Computed values

When GaAl3As3Bi [R3m] is calculated with GFN1-xTB (tight binding), the shear modulus (Hill average) is 12.53 GPa, the Young's modulus (Hill average) is 34.59 GPa, the elastic constant C11 is 70.35 GPa, the elastic constant C12 is 44.39 GPa, the elastic constant C13 is 39.91 GPa and the elastic constant C33 is 53.14 GPa. We ran HSE06 on α′-Ag3In [Pm-3m] (+2.25% shear strain between [001] and [110]) (remark: doubtful) and found that its energy relative to the unstrained cell is 1.513 meV/atom. We ran PET-OMAD-S (machine-learned potential) on Ga2ZnGeN4 [Pmm2] and found that its formation energy is -0.41 eV/atom. We ran HSE06 on Ga2MgSiAs4 [I-42m] and found that its theoretical smallest direct gap is 1.573 eV. We ran optB88-vdW on Zr2S2SeTe [P3m1] (remark: without LO-TO splitting) and found that its highest zone-center phonon is 314 cm-1. When Sc2Te3 [R-3c] is calculated with SCAN+rVV10, the theoretical smallest direct gap is 0.684 eV. We ran HSE06 on Zn2Cd2LaBa [P-3m1] and found that its formation energy is -0.34 eV/atom. We ran MACE-MPA-0 (machine-learned potential) on Cu2BiLaO2Te2 [P4mm] (remark: without LO-TO splitting) and found that its highest zone-center phonon is 342 cm-1. We ran PET-OMat-S (machine-learned potential) on Ti3As4 [I-43d] and found that its lowest optical phonon at the zone centre (negative if imaginary) is 68.91 cm⁻¹. When NiFe5 [P4/mmm] (ε_[001] = -1.5%, uniaxial) is calculated with SCAN+rVV10 (remark: not the ground state), the magnetic moment is 2.41 μB/atom. We ran r2SCAN on Mn2Sc3Mg [P4/mmm] (lattice parameters set to MgSc3Ru2 values) (remark: doubtful; without LO-TO splitting) and found that its highest zone-center phonon is 287 cm-1. When PtNb2 [I4/mcm] (lattice parameters set to Nb2Co values) is calculated with TM, the density of states within about 0.2 eV of the Fermi level is 0.899 states/eV per atom. When InCaCsBr2Cl4 [C2] is calculated with PBEsol, the static dielectric constant is 6.4. We ran PET-OMat-S (machine-learned potential) on LaGeAl [P63/mmc] and found that its formation energy is -0.70 eV/atom. We ran HISS on Rh3NiGa2 [P2/m] (on the lattice of Rh3PtGa2) and found that its density of states within about 0.2 eV of the Fermi level is 0.281 states/eV per atom, its spin polarisation near the Fermi level is -0.73 % and its largest spin moment on one atom is 1.286 μB. When Al4CuAg [R-3m] (lattice parameters set to RuCuAl4 values) is calculated with r2SCAN, the resistivity from phonons at 300 K (in the basal plane) is 5.416 μΩ cm, the resistivity from phonons at 300 K (along c) is 5.981 μΩ cm, the electron-phonon coupling constant λ is 0.312 and the electrons' mean free path at 300 K is 18.85 nm. When γ-trisilicon tetranitride [Fd-3m] (under biaxial strain of +1% in the (111) plane) is calculated with rev-vdW-DF2, the theoretical smallest direct gap is 3.203 eV. Experiment gives unstrained Si3N4 (c (cubic), Fd-3m) a band gap of 4.8 eV. We ran AM05 on SrBa2As2 [P-3m1] and found that its volume is 35.9 Å³/atom. We ran Stillinger-Weber (force field) on Zn5S2Se2Te [R3m] (remark: without LO-TO splitting) and found that its highest zone-center phonon is 430 cm-1. We ran vdW-DF2 on ZnCuSr2 [Amm2] and found that its density of states within about 0.2 eV of the Fermi level is 0.625 states/eV per atom and its mean Fermi velocity is 4.347 10⁵ m/s. We ran HISS+SOC on WTaSe3S [Pm] (under biaxial strain of +0.75% in the (001) plane) and found that its theoretical band gap is 0.00 eV. When In3AuBa [I4mm] is calculated with r2SCAN, the resistivity times mean free path, ρλ (along c) is 22.01 10⁻¹⁶ Ω m². We ran vdW-DF3-opt1 on Al2GaIn3P4As2 [Cm] (remark: doubtful: it includes the strain energy of another functional's geometry) and found that its formation energy is -0.35 eV/atom. When Al3In2AuSc3 [P-62m] is calculated with PET-OMAD-S (machine-learned potential), the bulk modulus is 86 GPa. When NiCoRh8 [P2/m] is calculated with PET-OMat-S (machine-learned potential), the volume is 13.5 Å³/atom. When BeLiP [R-3m] is calculated with PBEsol, the hole mass (harmonic mean over directions) is 0.335 m_e, the shear modulus (Hill average) is 54.77 GPa, the Young's modulus (Hill average) is 129.7 GPa, the elastic constant C11 is 165.7 GPa and the elastic constant C12 is 34.50 GPa. We ran LDA on In5Al3P8 [Cm] (on the lattice of In5Al3As8) and found that its theoretical smallest direct gap is 0.551 eV. When Al3GaN2As2 [P3m1] (lattice parameters set to GaAl3N2P2 values) is calculated with HSE06 (remark: without LO-TO splitting), the highest zone-center phonon is 752 cm-1. When GaInSc2N4 [P3m1] is calculated with PBEsol on HSE06 bands with spin–orbit coupling, the hole mobility at 300 K (in the basal plane) is 30.59 cm²/(V s), the hole mobility at 300 K (along c) is 0.049 cm²/(V s), the hole mobility at 300 K (along the stress) is 0.049 cm²/(V s) and the hole mobility at 300 K (across the stress, on average) is 30.59 cm²/(V s). We ran WC on NiPt2Co [P2/m] and found that its magnetic moment is 0.81 μB/atom. When CaN2Cl2 [C2/m] (under biaxial strain of +0.8% in the (001) plane) is calculated with r2SCAN+D3(BJ), the energy relative to the unstrained cell is 0.425 meV/atom and the mean in-plane stress, positive in tension is 0.295 GPa. When InTi2LaC [P4/mmm] is calculated with WC, the density of states within about 0.2 eV of the Fermi level is 0.926 states/eV per atom, the spin polarisation near the Fermi level is 16.60 % and the largest spin moment on one atom is 0.206 μB.